crystal & system & theory & remark & result \\
\hline
free-standing (001)-cut slab of Pbca TiO₂ (brookite) containing 6 layers of metal atoms & indexed on a 9.2 × 5.4 × 5.1 Å cell, with 7 H2O taken up on each face per 50 Å² cell & r²SCAN+rVV10 & not checked against measurements & change from the bulk in the spacing between cation layers 1 and 2 (counted from the surface, mean of both faces) -0.3 %; change from the bulk in the spacing between cation layers 2 and 3 (counted from the surface, mean of both faces) 0.1 %; change from the bulk in the spacing between cation layers 3 and 4 (counted from the surface, mean of both faces) -0.2 % \\
freestanding (1̄01)-oriented monoclinic ZrO₂ (P21/c) thin film with a thickness of 4 cation layers & bare & r²SCAN+rVV10 & this method missed its lab check; the film left that phase as it relaxed, and what it became depends on the search & change from the bulk in the spacing between cation layers 1 and 2 (counted from the surface, mean of both faces) -9.3 %; change from the bulk in the spacing between cation layers 2 and 3 (counted from the surface, mean of both faces) -16.4 % \\
Pca2_1 Hf₀.₅Zr₀.₅O₂ (111) slab in vacuum (2 cation layers) & polar axis c, Hf and Zr in alternate planes, with 4 × (O replaced by 2 F) on each face per 45 Å² cell & r²SCAN+rVV10 & not checked against measurements; it may have no barrier to the lower form; only metastable & change from the bulk in the spacing between cation layers 1 and 2 (counted from the polarization's positive face) 5.5 % \\
a free-standing (001) film of 4 cation layers cut from tetragonal (P42/nmc) HfO2 & indexed on a 3.6 × 3.6 × 5.2 Å cell, with 2 × (O replaced by 2 F) on each face per 25 Å² cell & r²SCAN+rVV10 & not checked against measurements; the film left that phase as it relaxed, and what it became depends on the search & change from the bulk in the spacing between cation layers 1 and 2 (counted from the surface, mean of both faces) -1.1 %; change from the bulk in the spacing between cation layers 2 and 3 (counted from the surface, mean of both faces) -2.1 % \\
a free-standing (001) film of 6 cation layers cut from θ (C2/m) Al2O3 & indexed on a 11.8 × 2.9 × 5.6 Å cell, 2×1 cell, with 5 H2O taken up on each face per 34 Å² cell & r²SCAN+rVV10 & not checked against measurements & change from the bulk in the spacing between cation layers 1 and 2 (counted from the surface, mean of both faces) 0.3 %; change from the bulk in the spacing between cation layers 2 and 3 (counted from the surface, mean of both faces) 0.1 %; change from the bulk in the spacing between cation layers 3 and 4 (counted from the surface, mean of both faces) 0.1 % \\
a free-standing (100) film of 12 cation layers cut from rock salt (Fm-3m) ZnO & bare & r²SCAN+rVV10 & this method missed its lab check & change from the bulk in the spacing between cation layers 1 and 2 (counted from the surface, mean of both faces) -1.8 %; change from the bulk in the spacing between cation layers 2 and 3 (counted from the surface, mean of both faces) 0.6 %; change from the bulk in the spacing between cation layers 3 and 4 (counted from the surface, mean of both faces) 0.0 %; change from the bulk in the spacing between cation layers 4 and 5 (counted from the surface, mean of both faces) 0.0 %; change from the bulk in the spacing between cation layers 5 and 6 (counted from the surface, mean of both faces) 0.0 %; change from the bulk in the spacing between cation layers 6 and 7 (counted from the surface, mean of both faces) 0.1 % \\
free-standing (0001) film of 12 cation layers cut from layered hexagonal (P63/mmc) AlN & indexed on a 3.3 × 3.3 × 4.1 Å cell, bare & r²SCAN+rVV10 & this method missed its lab check & change from the bulk in the spacing between cation layers 1 and 2 (counted from the surface, mean of both faces) -2.9 %; change from the bulk in the spacing between cation layers 2 and 3 (counted from the surface, mean of both faces) 0.5 %; change from the bulk in the spacing between cation layers 3 and 4 (counted from the surface, mean of both faces) -0.1 %; change from the bulk in the spacing between cation layers 4 and 5 (counted from the surface, mean of both faces) -0.1 %; change from the bulk in the spacing between cation layers 5 and 6 (counted from the surface, mean of both faces) -0.1 %; change from the bulk in the spacing between cation layers 6 and 7 (counted from the surface, mean of both faces) -0.1 % \\